Formula & Space group & Case & Method & Remark & Result \\
\hline
LaTaO4 & Cmc21 & - & vdW-DF3-opt2 & - & calculated minimum direct band gap 3.481 eV \\
Sn2S3Se & P-1 & -1.2% biaxial strain in the (001) plane & HSE06+D3(BJ) & - & calculated minimum direct band gap 1.598 eV \\
SbIn3Te6 & P21/m & - & HSEsol & - & calculated minimum direct band gap 1.024 eV \\
CoAsS & Pmn21, orthorhombic & P21 starting geometry & HSEsol & - & calculated minimum direct band gap 1.714 eV \\
OCl2 & I41/amd, tetragonal & - & HSE06+D3 & - & calculated minimum direct band gap 3.228 eV \\
SrPtO3 & P6322, hexagonal & - & evGW0@r2SCAN & - & calculated minimum direct band gap 4.822 eV \\
wurtzite-derived Zn2PN3 & - & - & HSE06 & - & calculated minimum direct band gap 5.000 eV \\
Ti3N4 & Pnma, orthorhombic & using the Zr3N4 cell parameters & PBEsol & doubtful: a control may not isolate what it is meant to, or may not be quite as described & calculated minimum direct band gap 0.706 eV \\
Rb2SrSn2Te4 & C2/m, monoclinic & - & PBEsol & - & calculated minimum direct band gap 0.671 eV \\
MgCuInTe3 & Cm & - & N12 & - & calculated minimum direct band gap 0.545 eV \\
Ga4AlInN6 & Cmmm, orthorhombic & under uniaxial strain of +0.8% in the [001] direction & HSE06 & - & calculated minimum direct band gap 2.729 eV; energy difference ΔE with respect to the unstrained lattice 0.522 meV per atom; σ (uniaxial, tension positive) 1.926 GPa \\
CO2 & Pnma & at 1 GPa & r2SCAN-L & - & calculated minimum direct band gap 7.006 eV \\